Simulation summary

Formula & Space group & Theory & Result \\
\hline
Hf₂MoSi₂ & #127 & r²SCAN & resistivity times mean free path 32.5 10⁻¹⁶ Ω m²; resistivity times mean free path, along the best axis 32.5 10⁻¹⁶ Ω m²; resistivity times mean free path, along the worst axis 32.6 10⁻¹⁶ Ω m²; spin polarisation of the current, negative for the minority spin 0.00 % \\
Pd₃Au₁₃ & #38 & r²SCAN & volume 17.0 Å³/atom \\